First-principles data

Calculations on oxygen interstitial (O_i) in a-In-Ga-Zn-O with In:Ga:Zn = 4:1:1 (site whose q = 0 relaxed structure is a peroxide, In–O distances 2.15 and 2.37 Å to one O and 2.15, 2.28 and 2.38 Å to its partner) with r²SCAN (remark: a learned potential made the glass; not checked against measurements, and a related check on crystals missed; a single hole may be bound too weakly; one site in one model) yield a transition level below conduction band (0/-1) of 0.09 eV, a transition level below conduction band (-1/-2) of 0.67 eV, a transition level above valence band (0/-1) of 1.04 eV and a transition level above valence band (-1/-2) of 0.46 eV.
With RPBE//r2SCAN+rVV10, we obtain for the reaction 1/2 H2(g) → H(surface) on initially bare (111)-oriented bixbyite In2O3 after a surface uptake of 6.8 × 10¹⁴ H atoms/cm² (1.78 nm² slab cell) (remark: not checked against measurements; a rebuilt layer, which a real surface needn't reach; electrons probably enter the slab's conduction band, so it's sensitive to the cell and method) a mean reaction energy (from zero up to this coverage) of -0.12 eV and a mean reaction energy (from 4.5 per nm² up to this coverage) of 0.13 eV.